Simulation summary

| Compound | Case | Theory | Transition-state interatomic distance of the W–C bond made in the reaction [Å] | Transition-state interatomic distance of the Zn–F bond made in the reaction [Å] | Transition-state interatomic distance of the C–Zn bond broken in the reaction [Å] | Transition-state interatomic distance of the W–F bond broken in the reaction [Å] | ν_i(TS), lower bound [1/cm] |
|---|---|---|---|---|---|---|---|
| α-cristobalite SiO2(101) with 4.9 single Si-OH groups per nm² | reaction O-WF5* + ZnEt2 → O-WEtF4* + ZnEtF (ligand swap with a co-reactant; following O-H* + WF6 → O-WF5* + HF; the grafted W is bonded to one O of the surface), 1.63 nm² cell | r²SCAN+rVV10 | 2.69 | 3.19 | 2.05 | 1.94 | 93 |